First-principles data

Q: What does LDA give for the (110) surface of SnSi3C2Ge2 (Fmm2) (9.8 Å film)?
A: The theoretical minimum vertical band gap is 0.272 eV.

Task: estimate the HSE06 result for the As1 Ga2 In2 N3(11$\bar{2}$0) surface (R3m, no. 160) (5.3 Å thick).
Answer: theoretical minimum vertical band gap 1.318 eV

Q: What does PBEsol give for the (100) surface of Hg2ZnTe3 (I-4m2) (11.2 Å film)?
A: The theoretical minimum vertical band gap is 0.644 eV.

Task: estimate the HISS result for the Cd1 Pb2 Sn1 Te4(11$\bar{2}$0) surface (R3m, no. 160) (11.2 Å thick).
Answer: theoretical minimum vertical band gap 1.165 eV

Task: estimate the AM05 result for the O4 Sb1 Tl1(010) surface (Cmmm, no. 65) (10.8 Å thick).
Answer: theoretical minimum vertical band gap 0.211 eV

Q: What does HSE06 give for the ordered Mg$_{0.2}$Cd$_{0.8}$Se(100) surface (I$\bar{4}$, no. 82) (4.8 Å thick)?
A: The theoretical minimum vertical band gap is 2.596 eV.

Q: What does TASK give for a two-dimensional (2D) nanosheet of Pt2 Se5 Te1 Zr1 (Cm, no. 8) (3-layer)?
A: The theoretical minimum vertical band gap is 0.780 eV.

Q: What does PBEsol give for the ordered Sn$_{0.4}$Ge$_{0.6}$Se$_{0.2}$Te$_{0.8}$(100) surface (Imm2, no. 44) (4.2 Å thick)?
A: The theoretical minimum vertical band gap is 0.406 eV.

Q: What does HSE06 give for the Ga2 Ge1 Mg1 N4(100) surface (I$\bar{4}$2m, no. 121) (4.6 Å thick)?
A: The theoretical minimum vertical band gap is 0.273 eV.

Task: estimate the PBEsol result for the Cl4 Cs1 Cu2 Tl1(010) surface (I222, no. 23) (4.0 Å thick).
Answer: theoretical minimum vertical band gap 3.047 eV

Q: What does HSE06 give for the In3 P2 Sb1(110) surface (Cmc2$_1$, no. 36) (4.2 Å thick)?
A: The theoretical minimum vertical band gap is 2.583 eV.

Task: estimate the LDA result for the (11-20) surface of MgHgZn2S4 (R3m) (3.9 Å film).
Answer: theoretical minimum vertical band gap 2.863 eV